DFT results

NaGeP in No. 160 was studied in PBEsol, where its volume equals 21.4 Å³ per atom. Nb2Ge3 in No. 139 was studied in HSE06, where its density of states within about 0.2 eV of the Fermi level equals 0.381 states/eV per atom. TaMo4 in No. 87 (+3.6% (001) biaxial strain) was studied in AM05, where its density of states within about 0.2 eV of the Fermi level equals 0.534 states/eV per atom, its energy relative to the unstrained cell equals 61.37 meV/atom and its mean in-plane stress, positive in tension equals 16.42 GPa. Sr2PbO4-type Cd2SnO4 (+2.4% (100) biaxial strain) was studied in DD-r2SCANH, where its calculated band gap equals 2.70 eV. Within HSE06, Zn2SnTe4 in No. 111 is found to have a calculated band gap of 0.55 eV. Within AM05, BaAuSn3 in I4mm is found to have a formation energy of -0.56 eV per atom. Within PBEsol, Cs3TeO4F in No. 215 (+3% (111) biaxial strain, out-of-plane dimension fixed) (remark: without LO-TO splitting) is found to have a highest zone-center phonon frequency of 755 cm⁻¹. Within r2SCAN+D3(BJ), GeSiC2 in No. 160 (pressure: 20 GPa) is found to have a calculated smallest direct gap of 2.225 eV.